When trigonal Lu<sub>2</sub>N [No. 164] is calculated with SevenNet-l3i5 (machine-learned potential), the formation energy is -1.18 eV atom⁻¹.
When Al5SbAs4 [Immm] is calculated with SCAN, the near-Fermi-level density of states (DOS, window half-width ≈ 0.2 eV) is 0.334 states/eV per atom.
When cubic Cd<sub>3</sub>Ca [No. 221] is calculated with HSEsol, the near-Fermi-level density of states (DOS, window half-width ≈ 0.2 eV) is 0.476 states/eV per atom and the Fermi velocity averaged over the Fermi surface is 9.057 10⁵ m/s.
We ran DFT (PBEsol) on hexagonal AlZn<sub>3</sub>Sr<sub>2</sub> [No. 187] and found that its near-Fermi-level density of states (DOS, window half-width ≈ 0.2 eV) is 0.687 states/eV per atom, its G<sub>VRH</sub> is 23.53 GPa, its VRH Young's modulus is 59.24 GPa, its elastic stiffness c11 is 85.66 GPa, its elastic stiffness c12 is 28.60 GPa and its elastic stiffness c13 is 28.65 GPa.